DFT results

crystal & space group & system & theory & electronic DOS in a window of about ±0.4 eV centered on the Fermi energy [states/eV per atom] \\
\hline
Mg$_9$LaY$_2$ & R$\bar{3}$m & $\mathrm{Ba_{La}}$, substitution level 1/4 & HSE06 & 0.689 \\